amorphous InGaZnO$_4$ quenched at 270 K/ps, O atom (neighbours Ga at 1.83 Å (which has 4 O), Ga at 1.86 Å (3 O), Zn at 1.97 Å (4 O); 3.02 Å from the defect) at an O vacancy (charge 0; the missing O was bonded to 1 In, 1 Ga and 1 Zn; nearest metals Zn at 1.3 Å, Ga at 2.0 Å, In at 2.4 Å, Ga at 3.2 Å and Ga at 3.5 Å); LAK ΔSCF on r2SCAN geometries (remark: not checked against measurements; a learned potential made the glass); O 1s XPS binding energy shift vs. the mean over O atoms in the defect-free film: 0.45 eV